Formula, Symmetry, Case, Functional, Formation enthalpy [eV]
Al3V12C8, P63/mcm, "neutral carbon monovacancy, C-rich", DFT-r2SCAN, 1.7